Computed values

diamond cubic Si (Fd-3m), interstitial Ti, charge +2, spin 1, about C3v symmetry, nucleus: Si with 4 Si at 2.35 to 2.36 Å, 5.95 Å from the atom with the most spin, mean of 3 alike
functional: DFT-HSE06
remark: the isotropic part lacks core polarization
principal ²⁹Si hyperfine value (smallest in size): -3.03 MHz
principal ²⁹Si hyperfine value (middle in size): -3.05 MHz
principal ²⁹Si hyperfine value (largest in size): -3.64 MHz

β-Si3N4 (P63/m), Mn on Si's site, charge -2, spin 5/2, about Cs symmetry, nucleus: Si with 4 N at 1.65 to 1.76 Å, 3.13 Å from the atom with the most spin, mean of 2 alike
functional: DFT-HSE06
remark: the isotropic part lacks core polarization
principal ²⁹Si hyperfine value (smallest in size): -2.93 MHz
principal ²⁹Si hyperfine value (middle in size): -3.34 MHz
principal ²⁹Si hyperfine value (largest in size): -4.57 MHz

low quartz (SiO2), pair made of F at an interstitial site and H at an interstitial site, charge -1, spin 1/2, about C1 symmetry, nucleus: Si with 4 O at 1.66 to 1.72 Å and 1 F at 1.70 Å, 2.18 Å from the atom with the most spin
functional: DFT-HSE06
remark: this charge is never the stable one; the isotropic part lacks core polarization
principal ²⁹Si hyperfine value (smallest in size): 15.9 MHz
principal ²⁹Si hyperfine value (middle in size): 18.7 MHz
principal ²⁹Si hyperfine value (largest in size): 18.7 MHz

3C-SiC, carbon–silicon divacancy, 3C polytype, charge +1, spin 3/2, about C3v symmetry, nucleus: Si with 4 C at 1.84 to 1.89 Å, 1.84 Å from the atom with the most spin, mean of 6 alike
functional: DFT-HSE06
remark: a state with opposed spins is lower; not HSE06's ground state; the isotropic part lacks core polarization
principal ²⁹Si hyperfine value (smallest in size): 10.5 MHz
principal ²⁹Si hyperfine value (middle in size): 10.8 MHz
principal ²⁹Si hyperfine value (largest in size): 11.3 MHz